Compound & Space group & Theory & Formation energy per atom [eV/atom] \\
\hline
rhombohedral thallium manganese indium chloride (Tl$_3$MnIn$_3$Cl$_8$) & R$\bar{3}$m, #166 & r²SCAN+U+rVV10 & -1.11 \\